Simulation summary

[transition-state theory on HSE06-D3(BJ)//r2SCAN+rVV10] a-Al2O3 with a surface OH coverage of 7.2 per nm², reaction C5H9O2* + H2 → tBuCOOH + H* at a full inhibitor layer of pivalic acid (bound by tBuCOOH + OH* → C5H9O2* + H2O; 3.6 per nm²), A = 1.11 nm², P = 10 Pa (remark: r2SCAN+rVV10 missed its lab check on layers' densities and losses; one patch of a glass that a learned potential made; the slab has a lower form): Arrhenius activation energy for product desorption into the gas phase at 250 °C = 1.13 eV, log10 of the desorption rate constant of the gaseous product in s⁻¹ at 250 °C = 8.4
[transition-state theory on ωB97M-V//r2SCAN+rVV10] a-Ta2O5 with a surface OH coverage of 4.7 per nm², reaction OH* + aniline → NHPh* + H2O, A = 1.27 nm², P = 10 Pa (remark: not checked against measurements; one patch of a glass that a learned potential made; the slab has a lower form): Arrhenius activation energy for product desorption into the gas phase at 250 °C = 0.44 eV, log10 of the desorption rate constant of the gaseous product in s⁻¹ at 250 °C = 11.9
[transition-state theory on optB88-vdW//r2SCAN+rVV10] Cu2O(100) with 5.6 bridging OH per nm² (a model of copper's native oxide), reaction C6H6N* + H* → aniline at a full inhibitor layer of aniline (bound by aniline + OH* → C6H6N* + H2O; 4.2 per nm²), 1.43 nm² cell (remark: r2SCAN+rVV10 missed its lab check on layers' densities and losses): Arrhenius activation energy for product desorption into the gas phase at 250 °C = 1.77 eV, log10 of the desorption rate constant of the gaseous product in s⁻¹ at 250 °C = 1.4
[transition-state theory on optB88-vdW//r2SCAN+rVV10] a-Si3N4 slab terminated by NH2 (4.3 nm⁻²) and NH (4.3 nm⁻²), reaction N-H* + Si(nPr)(OMe)3 → N-Si(nPr)(OMe)2* + MeOH (Si(nPr)(OMe)3 = trimethoxy(propyl)silane), A = 1.16 nm², P = 10 Pa (remark: not checked against measurements; its edge-sharing tetrahedra may be unusually reactive; one patch of a glass that a learned potential made; the slab has a lower form): Arrhenius activation energy for product desorption into the gas phase at 250 °C = 0.48 eV, log10 of the desorption rate constant of the gaseous product in s⁻¹ at 250 °C = 10.9
[transition-state theory on r2SCAN+rVV10] a-SiO2 with a surface OH coverage of 4.1 per nm², reaction [C5H13O2Si]* + Ru(chd)(CO)3 → [C5H13O2Si]Ru(chd)(CO)2* + CO (Ru(chd)(CO)3 = tricarbonyl(1,3-cyclohexadiene)ruthenium) at a full inhibitor layer of trimethoxy(propyl)silane (bound by Si(nPr)(OMe)3 + H* → SiC5H13O2* + CH4O; 2.8 per nm²), A = 1.45 nm², P = 10 Pa (remark: not checked against measurements; one patch of a glass that a learned potential made; the slab has a lower form; with estimated vibrations): Arrhenius activation energy for product desorption into the gas phase at 250 °C = 0.10 eV, log10 of the frequency factor for desorption of the gaseous product in s⁻¹ at 250 °C = 12.0, log10 of the desorption rate constant of the gaseous product in s⁻¹ at 250 °C = 11.1
[transition-state theory on optB88-vdW//r2SCAN+rVV10] amorphous WO3 with 4.1 OH per nm² (a model of tungsten's native oxide), reaction O-H* + Ru(acac)2(CO)2 → O-Ru(acac)(CO)2* + Hacac (Ru(acac)2(CO)2 = bis(acetylacetonato)dicarbonylruthenium), 1.46 nm² cell, gas at 10 Pa (remark: not checked against measurements; one patch of a glass that a learned potential made): Arrhenius activation energy for product desorption into the gas phase at 250 °C = 0.87 eV, log10 of the desorption rate constant of the gaseous product in s⁻¹ at 250 °C = 10.2
[transition-state theory on ωB97M-V//r2SCAN+rVV10] a-HfO2 with a surface OH coverage of 6.7 per nm², reaction O-H* + Ru(EtCp)(NC4H4) → O-Ru(EtCp)* + pyrrole (Ru(EtCp)(NC4H4) = (ethylcyclopentadienyl)(pyrrolyl)ruthenium), A = 1.19 nm², P = 10 Pa (remark: not checked against measurements; one patch of a glass that a learned potential made): Arrhenius activation energy for product desorption into the gas phase at 250 °C = 0.51 eV, log10 of the desorption rate constant of the gaseous product in s⁻¹ at 250 °C = 12.4
[transition-state theory on optB88-vdW//r2SCAN+rVV10] clean TiN (100) facet, reaction [C6H6N]* + Ru(PhEt)(Et-chd) → [C6H6N]Ru(PhEt)* + Et-chd (Ru(PhEt)(Et-chd) = (1-ethyl-1,4-cyclohexadiene)(ethylbenzene)ruthenium) at a full inhibitor layer of aniline (bound by aniline → C6H6N* + ½ H2; 4.5 per nm²), less one molecule per cell,, A = 1.78 nm², P = 10 Pa (remark: not checked against measurements; with estimated vibrations): Arrhenius activation energy for product desorption into the gas phase at 250 °C = 0.76 eV, log10 of the desorption rate constant of the gaseous product in s⁻¹ at 250 °C = 7.2
[transition-state theory on r2SCAN+rVV10] amorphous TiO2 with 4.1 OH per nm², reaction O-H* + HfCp2Cl2 → O-Hf(C5H5)2Cl* + HCl (HfCp2Cl2 = dichlorobis(cyclopentadienyl)hafnium), 1.46 nm² cell, gas at 10 Pa (remark: not checked against measurements; one patch of a glass that a learned potential made): Arrhenius activation energy for product desorption into the gas phase at 250 °C = 0.57 eV, log10 of the frequency factor for desorption of the gaseous product in s⁻¹ at 250 °C = 15.3, log10 of the desorption rate constant of the gaseous product in s⁻¹ at 250 °C = 9.8